DFT results

With r2SCAN+rVV10, we obtain for polar orthorhombic (Pca21) Hf0.5Zr0.5O2 with Te on 6.25% of the cation sites (zero stress, one Hf15Zr15Te2O64 special quasirandom structure (SQS)) a mean Z* of Te of 5.49 e, a mean Z* of Hf of 5.28 e, a mean Z* of Zr of 5.35 e and a mean Z* of O of -2.66 e.
With HSE06, we obtain for O interstitial in amorphous In-Ga-Zn-O (In:Ga:Zn = 2:1:1) (at a site where it rests at charge 0 as a peroxide ion, with O bonded to Zn at 2.09 Å, Zn at 2.13 Å, In at 2.36 Å, and O bonded to Ga at 1.95 Å, Zn at 2.08 Å, In at 2.36 Å, Fermi level at the conduction band minimum, against ½O2) (remark: a learned potential made the glass; not checked against measurements, and a related check on crystals missed; one site in one model; includes a lasting rearrangement of the glass) an energy required to form the defect in charge state -2 of -1.03 eV.
With HSE06-D3(BJ)//r2SCAN+rVV10, we obtain for the reaction Si-H* + MoO2Cl2 → Si-(MoO2Cl2·H)* on silicon (100)-(2×1) surface in which every dimer carries one OH group and one hydrogen atom (OH always on the same side of the row) (lateral cell area: 1.18 nm²) (remark: r2SCAN+rVV10 missed its lab check on barriers) an E_TS − E_IS, with the adsorbed state as initial state (IS) of 1.10 eV and a transition-state energy relative to the separated reactants of 0.06 eV.
Calculations on an F atom (bonded to Cl, and to Hf of the surface) of intact adsorbed ClF3 on am-HfO2 with a surface OH concentration of 6.7 per nm² (surface concentration Γ = 0.84 nm⁻²) with r2SCAN on r2SCAN+rVV10 geometries (remark: one small patch, and a learned potential made the glass; at best metastable, as a reacted form is lower; less sure, as electrons probably drifted into a level that the hole pulls down) yield a QTAIM charge of F in the presence of the core hole, including the hole's charge of 0.02 e and a change in adsorbate Bader electron population from the ground state to the core-hole state (overestimates electron transfer) of 0.26.
With HSE06, we obtain for a pair made of Al at the Ga position and antisite Zn on the Ga sublattice in IGZO (P2/m) (Ga and Zn ordered in rows, charge 0, spin 1/2, about Cs symmetry, nucleus: Al with 5 O at 1.81 to 1.93 Å, part of the defect, 1.84 Å from the atom with the most spin) (remark: the isotropic part lacks core polarization) a ²⁷Al principal hyperfine constant A_ii (smallest in magnitude) of -24.0 MHz, an intermediate-magnitude principal value of the ²⁷Al hyperfine tensor of -26.9 MHz and a ²⁷Al principal hyperfine constant A_ii (largest in magnitude) of -27.1 MHz.
Calculations on amorphous BN (sp²-bonded) containing one interstitial Ru atom (net charge 0, mean of per-cell minimum-energy sites) with r2SCAN (remark: the glass is a bond-switching model) yield a Bader charge of Ru of 0.49 e and a net magnetic moment (spin) of 1.3 μ_B.
Calculations on the reaction BCl3 → BCl2* + Cl* on dried amorphous SiO2 surface exposing strained Si sites (free OH density 1.4 nm⁻²) (lateral cell area: 1.45 nm²) with ωB97M-V//r2SCAN+rVV10 with a CCSD(T) cluster correction (remark: not checked against measurements; one patch of a glass that a learned potential made; the slab has a lower form) yield a ΔE_r for forming the adsorbed products from the non-interacting reactants of -1.96 eV.
Calculations on the aqueous equilibrium [CrO3Cl]⁻ + Cl⁻ + H⁺ ⇌ [CrO2Cl2(OH)]⁻ with r2SCAN-D4/SMD//B3LYP-D4 with 12 explicit outer waters (remark: not checked against measurements, and ωB97M-V/SMD's mean absolute error on binding constants is 1.8 log units; a species often fell apart among outer waters) yield a decadic logarithm of K_eq at 25 °C of -13.5.
With DD-RSH-CAM, we obtain for Sn on Se's site in monoclinic As2Se3 (P21/c) (on the 4e site with 2 As neighbours at a mean 2.41 Å) a nearest-neighbour Sn–As distance, charge state -2 of 2.77 Å and a displacement of Sn from the lattice site in charge state -2 of 0.55 Å.
With scalar-relativistic r2SCAN, we obtain for an isolated system of one neutral hydrogen atom and one neutral tin atom (lowest state identified, spin-unrestricted SCF) a mean-square total spin ⟨S²⟩ at a distance of 0.25 Å of 3.75, a mean-square total spin ⟨S²⟩ at a distance of 0.3 Å of 3.75, a mean-square total spin ⟨S²⟩ at a distance of 0.35 Å of 3.75, a mean-square total spin ⟨S²⟩ at a distance of 0.4 Å of 3.75, a mean-square total spin ⟨S²⟩ at a distance of 0.45 Å of 3.75 and a mean-square total spin ⟨S²⟩ at a distance of 0.5 Å of 3.75.
With transition-state theory on ωB97M-V//PBE0-D3(BJ), we obtain for the gas-phase reaction HfEtCl3 → HfHCl3 + C2H4 (remark: not checked against measurements; the saddle lies below the separated products) a log10 of the first-order rate coefficient at the high-pressure limit, in s⁻¹, at 200 °C of -2.1, a log10 of the first-order rate coefficient at the high-pressure limit, in s⁻¹, at 300 °C of 0.5 and a log10 of the first-order rate coefficient at the high-pressure limit, in s⁻¹, at 400 °C of 2.3.
Calculations on a Cl interstitial defect in alpha-tellurium dioxide with r2SCAN yield a Bader charge of the Cl atom in charge state +1 of 0.16 e and a Bader charge of the Cl atom in charge state -1 of -0.58 e.
With B2GP-PLYP-D3(BJ)//ωB97X-D3(BJ), we obtain for e + Si(CF3)Cl → CF3 + SiCl+ + 2e (dissociative ionization, gas phase) (remark: not checked against measurements) a minimum energy thermochemically required for the reaction at 0 K of 10.11 eV.
With RPBE ΔSCF on r2SCAN+rVV10 geometries, we obtain for a Cl atom (bonded to W) of intact adsorbed WOCl4 on NiSi(010) (clean surface, Pnma indexing, b = shortest axis) (surface concentration Γ = 0.89 nm⁻²) (remark: not checked against measurements; the thin slab distorts; the surface is metastable, as it has a lower form; at best metastable, as a reacted form is lower; a charge-transfer final state, so the main line may lie higher) a Cl 2p3/2 binding energy shift relative to Cl bonded to W in gas-phase WOCl4 (work function of the adsorbate-free surface added) of -3.36 eV.
With r2SCAN, we obtain for fluorine as an impurity at the Σ = 11 (113) symmetrical tilt boundary about [1-10] in b.c.c. molybdenum (solute in interstitial positions, 1.01 per nm² of boundary area) a closest F-Mo approach of 2.16 Å, a Q_Bader of solute F of -0.82 e and an extra boundary-normal displacement of the grains compared with the clean boundary (positive = expansion) of 0.06 Å.
With PBEsol + Boltzmann transport with a constant mean free path, we obtain for 6R-calcium digermanide (R-3m) (after r2SCAN structural relaxation) (remark: not checked against measurements) a three-axis-averaged transverse orbital Δρ/ρ(0) at Bℓ = 100 T nm (ℓ the mean free path) of 2.0 %, a three-axis-averaged transverse orbital Δρ/ρ(0) at Bℓ = 1000 T nm (ℓ the mean free path) of 88 %, a longitudinal orbital MR ratio [ρ(B) − ρ(0)]/ρ(0) at Bℓ = 100 T nm, three-axis mean of 0.70 % and a longitudinal orbital MR ratio [ρ(B) − ρ(0)]/ρ(0) at Bℓ = 1000 T nm, three-axis mean of 18 %.
Calculations on an O atom (of a hydroxyl; neighbours Ga at 1.96 Å (which has 5 O), In at 2.09 Å (6 O); H at 1.008 Å; 1.01 Å from the defect) at interstitial H (charge +1; as a hydroxyl; nearest metals Ga at 2.5 Å, Ga at 2.7 Å, In at 2.7 Å, In at 2.7 Å and Ga at 2.8 Å) in amorphous InGaO_x (In/Ga = 1/1) with HSE06 on r2SCAN geometries (remark: such values missed their lab check; a learned potential made the glass; the sign means little, as η is near 1) yield a C_Q (e²qQ/h) of ¹⁷O of -4.66 MHz and a η_Q of 0.98.
Calculations on an O atom (bonded to 1 In and 2 Ga; 3.15 Å from the defect) at an O vacancy holding two H (charge 0; as two H on metals; the missing O was bonded to 1 In and 2 Ga; nearest metals Ga at 1.9 Å, In at 2.4 Å, In at 3.1 Å, Ga at 3.3 Å and Ga at 3.4 Å) in amorphous InGaO_x (In/Ga = 1/2) with HSE06 on r2SCAN geometries (remark: such values missed their lab check; a learned potential made the glass; includes a lasting rearrangement of the glass) yield a C_Q (e²qQ/h) of ¹⁷O of -4.65 MHz.
Calculations on the reaction HF(g) → HF(surface, split or whole) on hydroxylated β-Ga2O3(010) surface (initially 5.8 terminal OH nm⁻² and 5.8 bridging OH nm⁻²) at an adsorbed HF coverage of 4.4 nm⁻² (lateral cell area of 1.37 nm²) with RPBE//r2SCAN+rVV10 (remark: not checked against measurements) yield a mean energy change of the reaction on going from zero to this coverage of -0.74 eV and an average ΔE of reaction over the coverage range from 2.9 per nm² to the present coverage of -0.83 eV.
With r2SCAN+rVV10, we obtain for a rearranged form of bare C54-TiSi2(001), after adsorbing 11.5 Cl per nm² (lateral cell area of 1.57 nm²) (remark: a rebuilt layer, which a real surface needn't reach) an average Bader charge before modification on lifted surface Si bonded to 3 added Cl of -0.29 e and a mean Bader charge of lifted surface Si bonded to 3 Cl from the added atoms, after modification of 2.14 e.
Calculations on the gas-phase dissociative electron attachment e⁻ + LaH2(OH) → LaH(OH)⁻ + H with B2GP-PLYP-D3(BJ)//ωB97X-D3(BJ) (remark: not checked against measurements) yield a minimum energy thermochemically required for the reaction at 0 K of 2.08 eV.
Calculations on [SbF2(OH)(H2O)2] = [SbF2(OH)2]⁻ + H2O + H⁺ in water with DLPNO-CCSD(T)/CBS//B3LYP-D4 plus ωB97M-V/SMD solvation with no outer waters and a literature proton hydration energy (remark: the same calculation in ωB97M-V/SMD missed its lab check; the method's mean absolute error on like measurements is 4.4 log units) yield a −log₁₀ K_a (T = 25 °C) of 4.4.
With PBE0-D3(BJ)//ωB97X-D3(BJ), we obtain for gaseous CF3Cl (name: chlorotrifluoromethane) (remark: not checked against measurements) an adiabatic EA (large bond elongation in the anion) of 0.44 eV and a vertical detachment energy of the anion (strongly elongated geometry) of 3.19 eV.
With HSE06 on r2SCAN geometries, we obtain for an O atom (bonded to 2 In and 2 Zn; 2.67 Å from the defect) at an O vacancy holding two H (charge 0; as two H on metals; the missing O was bonded to 2 In and 1 Zn; nearest metals Zn at 1.9 Å, In at 2.0 Å, In at 2.1 Å, In at 3.1 Å and In at 3.4 Å) in amorphous InZnO_x (In/Zn = 1/1) (remark: such values missed their lab check; a learned potential made the glass; includes a lasting rearrangement of the glass) a C_Q (e²qQ/h) of ¹⁷O of 1.21 MHz.
With PBEsol on HSE06 geometries, we obtain for the model's only O atom bonded to one Hf and one Zr in the amorphous Hf0.5Zr0.5O2 in a stack of a-Hf0.5Zr0.5O2 on a-SiO2 (remark: atoms' shifts narrowly missed their lab check; one small model of the interface) an O 1s binding energy shift in the initial-state approximation, relative to the average binding energy in the interior of the amorphous Hf0.5Zr0.5O2 of -0.57 eV.
With HSE06, we obtain for Cu at the Hf position in ordered Hf0.5Zr0.5O2 (P-1) (ordered alloy) (remark: less sure for a partly filled d or f shell; the carriers may be the host's own; a charge may not be stable; the host's gap may be too narrow; this method missed its lab check) a charge-state transition level (3+/+) referenced to the VBM of 0.53 eV and a charge-state transition level (3+/+) under the CBM of 4.92 eV.
Calculations on the embedded four-layer slab with hexagonal stacking on (111) in boron arsenide (F-43m) (for the pair of bounding faces) with LDA on r2SCAN geometries yield an electron potential-energy step across the fault, towards the cation face of -0.128 eV.
Calculations on Au3GeSr (P4/nmm) (after r2SCAN structural relaxation) with PBEsol + Boltzmann transport with a constant mean free path (remark: not checked against measurements) yield a three-axis-averaged transverse orbital Δρ/ρ(0) at Bℓ = 100 T nm (ℓ the mean free path) of 2.3 %, a three-axis-averaged transverse orbital Δρ/ρ(0) at Bℓ = 1000 T nm (ℓ the mean free path) of 55 %, a longitudinal orbital MR ratio [ρ(B) − ρ(0)]/ρ(0) at Bℓ = 100 T nm, three-axis mean of 1.1 % and a longitudinal orbital MR ratio [ρ(B) − ρ(0)]/ρ(0) at Bℓ = 1000 T nm, three-axis mean of 23 %.
With scalar-relativistic r2SCAN, we obtain for an isolated pair of neutral H and Ne atoms (lowest electronic state found) an energy of the HOMO with the atoms 0.6 Å apart of -3.07 eV, an energy of the HOMO with the atoms 0.7 Å apart of -3.14 eV, an energy of the HOMO with the atoms 0.8 Å apart of -3.26 eV, an energy of the HOMO with the atoms 0.9 Å apart of -3.50 eV, an energy of the HOMO with the atoms 1 Å apart of -3.90 eV and an energy of the HOMO with the atoms 1.1 Å apart of -4.44 eV.
Calculations on a near-interface Ge dangling bond with two Si and one Ge back-bonds at SiO2 on strain-relaxed Si0.75Ge0.25(001) (in the Si0.75Ge0.25, 0.9 Å away from interface 1) with HSE06 (remark: one site in one model; this method missed its lab check) yield an isotropic part of the 73Ge hyperfine tensor at the atom with the largest spin, charge state 0 of -144.0 MHz.
Calculations on gaseous TaF3Cl2 (name: dichlorotrifluorotantalum) with binary-encounter-Bethe (BEB) theory on Hartree-Fock orbitals with an ωB97M-V threshold (remark: not checked against measurements; Hartree-Fock's electronic state may differ from DFT's) yield a total electron-impact ionization cross section at 200 eV of 9.79 Å², a total electron-impact ionization cross section at 500 eV of 6.15 Å² and a total electron-impact ionization cross section at 1000 eV of 3.84 Å².
Calculations on the elementary step CH3NH2* → CH3* + NH2* over the Si termination of hexagonal MoSi2(10-11) with RPBE//rev-vdW-DF2 yield a barrier height from the adsorbed reactant to the transition state of 2.24 eV and an E_TS relative to the gas-phase reactant of 1.60 eV.